[HSE06] zircon-type VGdO4: net moment = 1.2 μB/atom